Simulation summary

compound, symmetry, method, heat of formation [eV/atom]
LuV₂, No. 191, PBEsol, 0.4